r2SCAN meta-GGA run on Zr0.938Co0.062O2 in P21/c, random alloy finished: enthalpy of mixing = 39.4 meV per atom, regular-solution coefficient of the mixing energy = 2.018 eV per shared site, net spin magnetization = 0.02 μB/atom, theoretical density = 5.75 g/cm^3, excess volume relative to Vegard's law = 0.8 %
HSE06 hybrid DFT run on Ga2InAg3Se6(110) in No. 82, Se-terminated, with Ag3Ga3Se4 beneath, from the bulk band edges finished: electron affinity = 4.8 eV
r2SCAN with HSE06 band edges run on Ca2Ti3O8 in C2/m, Ti on Ca's site, in the growth that favours it most (remark: further charges may be stable) finished: formation energy for EF in the middle of the band gap = -2.35 eV
r2SCAN meta-GGA run on Pt3PdCa2Ge4(001) in No. 115, Ge-terminated, with PdPt beneath finished: work function φ = 4.5 eV
r2SCAN meta-GGA run on Ga5Lu3O12 in No. 230, neutral missing Ga atom (v_Ga), lattice site 24d, (x, y, z) = (0.38, 0, 0.25), μ_Ga at the Ga-rich limit finished: E_form = 8.9 eV
r2SCAN meta-GGA run on pyrite-type MnSe2 in No. 205 finished: formation enthalpy = -0.6 eV atom⁻¹; vs experiment: formation enthalpy -180.5 kJ/mol, or -0.62359 eV/atom (298 K)
HSE06 hybrid DFT run on quartz (SiO2) in No. 154, As–F defect pair (As_Si–F_i) (remark: F_i can rearrange into a lower defect) finished: binding energy for (As_Si–F_i)⁺ formed from As_Si⁺ + F_i⁰ (positive means attraction) = 0.02 eV, binding energy for (As_Si–F_i)⁰ formed from As_Si⁺ + F_i⁻ (positive means attraction) = 1.85 eV
r2SCAN+U run on Ni3Ca2O8(110) in No. 12, O-terminated, with O and Ca beneath finished: outward displacement of the outermost O atoms relative to the slab centre = -0.22 Å
r2SCAN+rVV10 run on CuSbS3 in R-3, (11-20) surface, ending in S over 2 S and Cu2Sb2, from the bulk band edges finished: ionization potential = 5.8 eV
r2SCAN+rVV10 with HSE06 band edges run on In2Bi4S9 in No. 165, N substitutional on S (N_S), at (0.03, 0.35, 0.91), Wyckoff 12g, synthesis conditions most conducive to this defect finished: formation energy for EF in the middle of the band gap = 2.55 eV
r2SCAN meta-GGA run on Al4Sc2Sr6O15(001) in No. 5, terminated by a half layer of Sr, with O beneath finished: surface energy γ̄ (mean of top and bottom surfaces) = 1.19 J m-2, filled surface-state level above Ev = 0.60 eV, mean tensile surface stress averaged over in-plane directions = -0.5 N/m
r2SCAN+rVV10 with HSE06 band edges run on Ba2MgAs2 in Cmc21, interstitial Ba (remark: further charges may be stable) finished: zero-phonon transition energy for hole capture by the q = +1 defect = 1.25 eV, reorganisation energy λ for hole capture by a centre of charge +1 = 0.24 eV, mean phonon energy Eph for capture of a hole by the +1 charge state = 16 meV, lower bound on the Huang–Rhys factor S for hole capture in charge state +1 = 14.9, classical barrier for nonradiative hole capture in charge state +1 = 1.09 eV, emission maximum assuming radiative hole capture by a center of charge +1 = 1.01 eV
HSE06 hybrid DFT run on Ti3LiCl8 in No. 8 finished: calculated Eg (monolayer) = 0.80 eV
r2SCAN with HSE06 band edges run on anatase TiO2 in No. 141, Fe at an interstitial site (Fe_i) (remark: further charges may be stable) finished: number of singly occupied orbitals in the +4 charge state = 4, number of singly occupied orbitals in the +3 charge state = 5, number of singly occupied orbitals in the +2 charge state = 4, number of singly occupied orbitals in the +1 charge state = 3
r2SCAN meta-GGA run on CeRh3B in Pm-3m, (100) surface, ending in CeRh over Rh2B finished: work function φ = 3.4 eV
r2SCAN meta-GGA run on IrRuSrAs2(001) in No. 119, terminated by a half layer of Sr, with As beneath finished: work function φ = 1.5 eV